Calculated properties

- Zr₄N₅, (100)-oriented slab, about 11 Å thick, with C for the outermost N: DFT (r2SCAN) electronic DOS in a window of about ±0.2 eV centered on the Fermi energy 0.142 states/eV per atom
- hexagonal Cu₂AuY₃Mg₃ (101̄0) (P6̄2m, no. 189), 6.4 Å film: rev-vdW-DF2 electronic DOS in a window of about ±0.2 eV centered on the Fermi energy 1.036 states/eV per atom